{"compound": "α-cristobalite SiO2(101) with 4.9 single silanols per nm²", "system": "reaction O-Hf(NEtMe)3* + MeNH2 → O-Hf(NHMe)(NEtMe)2* + HNEtMe (co-reactant's ligand exchange; following O-H* + Hf(NEtMe)4 → O-Hf(NEtMe)3* + HNEtMe; the grafted Hf is bonded to one O and one OH of the surface), 1.63 nm² cell", "method": "rev-vdW-DF2//r2SCAN+rVV10", "remark": "r2SCAN+rVV10 missed its lab check on barriers; a barrierless path may exist; a lower path may exist", "energy barrier measured from the adsorbed state [eV]": 1.07, "transition-state energy relative to the separated reactants [eV]": 0.26}
{"compound": "otherwise Cl-terminated Si(001)-(2×1)", "system": "reaction GeH3Cl(g) → GeH3* + Cl* (dissociative adsorption) at the two atoms of one dimer (bare Si and bare Si), 2.36 nm² cell", "method": "rev-vdW-DF2//r2SCAN+rVV10", "remark": "r2SCAN+rVV10 missed its lab check on barriers", "reaction barrier with respect to the adsorbed initial state [eV]": 0.15, "transition-state energy relative to the separated reactants [eV]": -0.74, "barrier ΔE‡ to the back reaction [eV]": 1.88}
{"compound": "Si0.5Ge0.5(100)-(2×1):Cl (one Cl per dimer atom)", "system": "etch step (*Ge)(*Si)GeCl2 + HCl(g) → (*Si)GeCl3 + *GeH (HCl breaking the Ge-Ge back bond; once the site has reacted with 1 HCl), at the Ge that starts bonded to Cl at 2.17, Cl at 2.18, Si at 2.41 and Ge at 2.45 Å, whose 2.45 Å bond breaks, 1.22 nm² cell", "method": "HSE06-D3(BJ)//r2SCAN+rVV10", "remark": "r2SCAN+rVV10 missed its lab check on barriers; includes the strain of a crowded layer; one random arrangement of the alloy", "activation energy E_a with respect to the adsorbed reactant state [eV]": 1.96, "transition-state energy relative to the separated reactants [eV]": 1.76, "backward activation energy E_a,b [eV]": 1.65, "overall activation energy (maximum energy increase from any state to any subsequent state) [eV]": 1.96}
{"compound": "β-Si3N4(0001) with 6.0 NH2 and 6.0 NH per nm²", "system": "reaction N-H* + SiH3(NMe2) → N-SiH3* + HNMe2 (first ligand exchange), 1.50 nm² cell", "method": "HSE06-D3(BJ)//r2SCAN+rVV10 with a ωB97M-V cluster correction", "remark": "r2SCAN+rVV10 missed its lab check on barriers", "reaction barrier with respect to the adsorbed initial state [eV]": 1.25, "transition-state energy relative to the separated reactants [eV]": 0.83, "E(TS) − E(adsorbed products) [eV]": 1.52, "overall kinetic barrier (largest E_later − E_earlier over all pairs of states, counting desorption) [eV]": 1.25}